DFT results

Q: What does rev-vdW-DF2 give for W2O3S3 (Cmm2, #35) (at 1 GPa)?
A: The unit cell dimension a is 7.297 Å, the b lattice parameter is 9.204 Å, the lattice parameter c is 4.993 Å, the theoretical density is 5.070 g/cm^3, the average nearest-neighbor distance is 1.992 Å and the minimum first-shell coordination distance d_min of O is 1.726 Å.

Task: estimate the r²SCAN result for B2 TiCo (Pm-3m, #221).
Answer: magnetic moment 0.45 μB/atom

Q: What does GGA-PBEsol give for Ni2RuTiSi8 (Cmmm, #65)?
A: The V/N is 14.1 Å³ per atom.

Q: What does r²SCAN give for Sn9Si3O16 (C222, #21) (+1.5% biaxial strain in the (001) plane) (remark: doubtful)?
A: The average electron effective mass is 0.53 m0.

Q: What does r²SCAN give for Al2Ga2SiO8 (C2/m, #12)?
A: The calculated Eg (direct) is 4.462 eV.

Q: What does GGA-PBE give for NbInCs4Br12 (R-3m, #166) (+1.6% uniaxial strain along [11-20]) (remark: doubtful)?
A: The average electron effective mass is 2.77 m0.

Task: estimate the GW (G0W0 from PBE) result for cubic BaZrO3 (Pm-3m) (+2.4% biaxial strain in the (110) plane, other dimensions held).
Answer: calculated electronic band gap 4.24 eV
Experiment gives unstrained BaZrO3 (cubic perovskite, Pm-3m) a band gap of 5.3 eV.

Task: estimate the PBE0@PBE result for AlB2N3 (Amm2, #38).
Answer: calculated Eg (direct) 5.194 eV

Q: What does GFN1-xTB (tight binding) give for cubic BAs (F-43m, #216)?
A: The Poisson's ratio (Voigt–Reuss–Hill average) is 0.179, the empirical Vickers hardness estimate is 19.48 GPa, the isotropic aggregate VP is 7.779 km s⁻¹, the polycrystalline transverse sound velocity is 4.864 km s⁻¹ and the Debye temperature (elastic) is 677.5 K.
Measurements on it find a Poisson's ratio of 0.22 (cubic), a microindentation hardness of 19 GPa and a Debye temperature of 800 K (zincblende).

Q: What does GGA-PBEsol give for Hf3SiO4 (Imm2)?
A: The D(E) averaged from about 0.2 eV below to about 0.2 eV above EF is 0.370 states/eV per atom.

Task: estimate the GGA-PBEsol result for Cu7LiO4 (C2/m, #12) (remark: without LO-TO splitting).
Answer: highest Γ-point phonon frequency 763 cm^-1

Q: What does GGA-PBE give for Al2AsSb (R3m, #160) (+2.4% biaxial strain in the (10-10) plane)?
A: The E_strain is 10.91 meV atom⁻¹ and the avg. in-plane stress (+ = tension) is 2.640 GPa.

Q: What does MACE-MPA-0 (machine-learned potential) give for AlMg (P-6m2, #187)?
A: The shear modulus (VRH average) is 19.70 GPa, the VRH Young's modulus is 52.53 GPa, the energy relative to the CuPt-type phase is 6.38 meV atom⁻¹, the Poisson's ratio (Voigt–Reuss–Hill average) is 0.333, the isotropic aggregate VP is 6.040 km s⁻¹ and the polycrystalline transverse sound velocity is 3.020 km s⁻¹.

Task: estimate the GGA-PBE result for ZnCdS2 (P3m1, #156) (-4.5% biaxial strain in the (0001) plane, other dimensions held).
Answer: average nearest-neighbor distance 2.359 Å, minimum first-shell coordination distance d_min of S 2.289 Å and first-shell S bond distance (max.) 2.481 Å

Task: estimate the GGA-PBEsol result for GeSi2N4 (R3m, #160).
Answer: unit cell dimension a 5.580 Å, lattice parameter c 13.74 Å, theoretical density 4.969 g/cm^3 and average nearest-neighbor distance 1.846 Å

Q: What does PBEsol+D3 give for AuInAsBr (P3m1)?
A: The calculated electronic band gap is 0.00 eV.

Task: estimate the LDA result for Al3GaZn2O8 (Cm, #8) (-4.5% biaxial strain in the (010) plane) (remark: doubtful).
Answer: mh* (harmonic average over directions) 1.646 m0

Q: What does GFN1-xTB (tight binding) give for GaAl3As4 (Amm2) (-1.2% biaxial strain in the (100) plane)?
A: The V/N is 21.9 Å³ per atom.

Task: estimate the GGA-PBE result for HfSiO4 (Cmmm, #65) (+0.75% uniaxial strain along [001]).
Answer: first-shell Hf bond distance (max.) 2.106 Å and avg. transverse strain εT -0.220 %

Q: What does rev-vdW-DF2 give for a sheet of NbO2?
A: The vacuum work function is 7.69 eV.

Q: What does GGA-PBEsol give for a 2D form of PbZrPBr (+2.4% biaxial strain in its plane)?
A: The vacuum work function is 4.25 eV.

Task: estimate the PBEsol+SOC result for InSe (Fm-3m, #225) (on the lattice of InTe).
Answer: D(E) averaged from about 0.2 eV below to about 0.2 eV above EF 0.653 states/eV per atom and mean carrier speed at the Fermi energy 6.543 10⁵ m/s

Task: estimate the rev-vdW-DF2 result for SnPbO2 (P4mm, #99).
Answer: unit cell dimension a 3.921 Å, lattice parameter c 4.937 Å, theoretical density 7.831 g/cm^3 and average nearest-neighbor distance 2.259 Å

Task: estimate the PW91 result for FeCoB (Ima2, #46).
Answer: magnetic moment 0.96 μB/atom